Simulation summary

Zr2Co (No. 140) was studied in LDA, where its average DOS within approximately ±0.4 eV of the Fermi level equals 1.135 states/eV per atom.
Within HSE06, SrRh3Zn2 (No. 191) is found to have a volume per atom of 18 Å^3/atom.
The (100) surface of Ag2CuInSe4 (I-42m) (3.6 Å film) was studied in optB88-vdW (remark: doubtful: it includes the strain energy of another functional's geometry), where its E_surf equals 0.3 J m-2.
Within v2-sregTM, the (010) surface of CoNiAs (No. 62) (slab thickness = 5.2 Å) is found to have a computed electronic band gap of 0.0 eV.
Within r2SCAN, a substitutional Al impurity at the Zn site (5-fold site) in Sr3Ag3Zn8 (No. 12) (site fraction 1/16) is found to have an average DOS within approximately ±0.4 eV of the Fermi level of 0.428 states/eV per atom.
Within r2SCAN, Ta4OsRu3 (No. 5) is found to have an avg. distance from Ru to its 14 NNs of 2.935 angstrom and an avg. distance from Os to its 14 NNs of 2.937 angstrom.
Within SOGGA, the (100) surface of Sr2ZnPAs (No. 11) (slab thickness = 7.0 Å) (remark: doubtful: it includes the strain energy of another functional's geometry) is found to have an E_surf of 0.4 J m-2.
Ti substituting for Sc (site 3 of 3) in MgSc5Zn4 (P4/mmm) (1 in 20) was studied in r2SCAN, where its ΔE_sub equals 0.5 eV.
Neutral Te on the S site in InGaSTe (No. 187) (32-atom cell, chemical potentials of the pure elements) was studied in PBEsol (remark: doubtful: it includes the strain energy of another functional's geometry), where its formation enthalpy equals 0.3 eV.
Within SevenNet-0 (machine-learned potential), AuCoS2 (R-3m) is found to have a volume per atom of 18 Å^3/atom.
Within r2SCAN, a neutral Sr self-interstitial in Li2SrSe2 (No. 164) (30-atom cell, chemical potentials of the pure elements) is found to have a formation enthalpy of 3.0 eV.
The (010) surface of FrLi2As (No. 59) (slab thickness = 7.0 Å) was studied in HSE06, where its E_surf equals 0.3 J m-2.
Within r2SCAN, the (001) surface of indium phosphide (InP) (No. 136) (slab thickness = 18.7 Å) is found to have a computed direct gap E_g,dir of 1.117 eV. In experiments on bulk InP (zincblende, F-43m), the band gap is 1.42 eV (direct).
Within PET-OMat-S (machine-learned potential), KTlCu2Cl4 (No. 23) (remark: without LO-TO splitting) is found to have a top zone-centre optical mode of 377 1/cm.
The (100) surface of La2AlSi (No. 11) (slab thickness = 17.5 Å) was studied in OFR2, where its work function Φ equals 3.5 eV.
Within MACE-MPA-0 (machine-learned potential), a substitutional Sn impurity at the In site in Mg2TiRh4In (No. 123) (site fraction 1/4) is found to have a ΔE_sub of -0.4 eV.
IrCo4 (No. 139) was studied in r2SCAN, where its magnetization M equals 1.6 Bohr magnetons per atom.
Within r2SCAN, a substitutional Au impurity at the Bi site in alpha-bismuth ferrite (site fraction 1/8) is found to have a computed largest gap near E_F of 1.083 eV and a computed occupied-unoccupied gap of 1.083 eV.
Within r2SCAN, a neutral Fe vacancy defect in Ti4FeZn (No. 123) (24-atom supercell) is found to have an average outward displacement of the defect's nearest neighbors of -0.029 angstrom and a maximum change in position of a host atom of 0.063 angstrom.
Within OFR2, Ti2W2AlC3 (No. 186) is found to have an average DOS within approximately ±0.4 eV of the Fermi level of 0.291 states/eV per atom.
Within r2SCAN, a substitutional In impurity at the Zn site in Sc4RhNi2Zn (No. 166) (site fraction 1/4) is found to have a cell length a of 4.560 angstrom, a unit-cell edge length c of 22.44 angstrom, a mean distance between the dopant and its 8 nearest neighbours of 2.903 angstrom and a change in average atomic volume of 1.613 %.
Neutral Ag on the Pd site in Ca4PdAg (No. 123) (24-atom cell, chemical potentials of the pure elements) was studied in r2SCAN, where its formation enthalpy equals 1.2 eV.
A substitutional Nb impurity at the Hf site (site 1 of 2) in TiHf2TaSe8 (No. 10) (site fraction 1/4) was studied in rVV10, where its ΔE_sub equals 1.6 eV.
Within PBEsol, a substitutional Ir impurity at the vanadium site in ilmenite-type CuVO3 (No. 148) (site fraction 1/8) is found to have a ΔE_sub of 6.1 eV.
A (001) film of MgRuO4 (about 8 Å thick ({101} on the underlying tetragonal axes), with Se for the outermost O) was studied in r2SCAN (remark: doubtful: the cells may be in different spin or electronic states, so their differences needn't come from the stated change), where its magnetization M equals 0.3 Bohr magnetons per atom.
A substitutional Sn impurity at the Sb site (site 2 of 2) in In3GaP2Sb2 (No. 1) (site fraction 1/8) was studied in PBEsol, where its ΔE_sub equals 0.6 eV.
Within r2SCAN, rhombohedral Sb (R-3m) (remark: doubtful: the k-mesh, or the interpolation on it, may be too coarse) is found to have an average DOS within approximately ±0.4 eV of the Fermi level of 0.129 states/eV per atom.
NaAgIn2Te4 (I-42m) was studied in r2SCAN, where its cell length a equals 6.423 angstrom and its unit-cell edge length c equals 13.95 angstrom.
Within LDA, a neutral Br vacancy defect (site 6 of 6) in CsLi2YBr6 (No. 1) (30-atom supercell) is found to have a total spin magnetic moment of the cell of 1 μB and a maximum atom-resolved spin moment of 0.442 μB.
Within AM05, Na substituting for Al (6-fold site) in Pt2Al3 (P-3m1) (1 in 18) is found to have an average DOS within approximately ±0.4 eV of the Fermi level of 0.217 states/eV per atom.
A neutral Sn vacancy defect (4-fold site) in Pd2Sn4Sb (No. 166) (28-atom supercell) was studied in HISS, where its average DOS within approximately ±0.4 eV of the Fermi level equals 0.377 states/eV per atom.
Within r2SCAN, neutral Ti on the Fe site (site 3 of 4) in Ti3Fe8Pt (No. 156) (36-atom cell, chemical potentials of the pure elements) (remark: doubtful) is found to have a formation enthalpy of 0.3 eV.